| crystal | space group | measured | theory | remark | heat of formation [eV per atom] |
|---|---|---|---|---|---|
| B3N2P | P3m1 | - | PET-OMat-S (machine-learned potential) | - | -0.56 |
| lanthanum lutetium oxide | P-3m1 | - | GGA-PBE | - | -3.46 |
| AlGaIn2N4 | R3m | - | SevenNet-l3i5 (machine-learned potential) | - | -0.36 |
| Be2K2AsP | P-6m2 | - | GGA-PBE | - | -0.42 |
| ordered InAs0.6Sb0.4 | Imm2 | - | SevenNet-0 (machine-learned potential) | - | -0.18 |
| SnMnS2 | C2/m | - | LDA | doubtful: it includes the strain energy of another functional's geometry | -0.49 |
| AlNiIrRu | R3m | - | r²SCAN | doubtful: it includes the strain energy of another functional's geometry | -0.13 |
| BaTaO3 | Pm-3m | - | GGA-PBEsol | - | -2.96 |
| GaSr2SbO6 | P4/mmm | - | GGA-PBE | - | -2.13 |
| FeRh4SnGe2 | Pbam | - | GGA-PBE | - | -0.26 |
| Ca2RbAsSe | I-4m2 | - | GGA-PBE | - | -1.05 |
| Li2BiSbO4 | Pmma | - | r²SCAN | - | -1.57 |
| anatase-type zirconia | I41/amd | ZrO2 (α, monoclinic, P21/c): formation enthalpy = -263.04 kcal/mol (single crystal, 298.15 K) | RPBE | doubtful: it includes the strain energy of another functional's geometry | -3.23 |
| Sn2NiAg | P-3m1 | - | revTPSS | doubtful: it includes the strain energy of another functional's geometry | -0.15 |
| HfGeTi2O8 | Pmm2 | - | r²SCAN | doubtful: it includes the strain energy of another functional's geometry | -2.93 |
| Al2InPAs2 | Cm | - | PBE+D3 | - | -0.45 |
| 4H-zinc selenide | - | ZnSe (stilleite, F-43m): formation enthalpy = -39.1 kcal/mol (298 K) | GGA-PBEsol | doubtful: it includes the strain energy of another functional's geometry | -0.63 |
| SnGeCO | P3m1 | - | GGA-PBE | - | 0.10 |
| AlB6N7 | Fmm2 | - | r²SCAN | doubtful: it includes the strain energy of another functional's geometry | -1.22 |
| InGaAlAs3 | Imm2 | - | PET-OMAD-S (machine-learned potential) | - | -0.30 |
| germanium selenide | F-43m | GeSe (Pnma): formation enthalpy = -50.3 kJ/mol (298.15 K) | revTPSS | doubtful: it includes the strain energy of another functional's geometry | 0.09 |
| In4Ga2P3As3 | Cm | - | PET-OMat-S (machine-learned potential) | - | -0.26 |
| Ni3Y2SbCl | R3m | - | GGA-PBE | - | -0.52 |
| ordered Ge0.5Sn0.5O | Cmc21 | - | GGA-PBE | doubtful: it includes the strain energy of another functional's geometry | -1.03 |
| AlB2N3 | Cmcm | - | rev-vdW-DF2 | - | -1.02 |
| CoRe2B2 | P4/mbm | - | LDA | doubtful: it includes the strain energy of another functional's geometry | -0.30 |
| LiSbSe2 | Cm | - | r²SCAN | doubtful: it includes the strain energy of another functional's geometry | -0.71 |
| BiAgCs2Sb2 | P-4m2 | - | GGA-PBEsol | - | -0.26 |
| ordered Ta0.5Nb0.5Si | R-3m | - | PET-OMat-S (machine-learned potential) | - | -0.13 |
| A15 AuNb3 | - | - | AM05 | doubtful: it includes the strain energy of another functional's geometry | -0.12 |
| Ni4GeSi3 | R3 | - | GGA-PBE | - | -0.33 |
| Bi2SbTe3 | P-3m1 | - | GGA-PBEsol | - | -0.06 |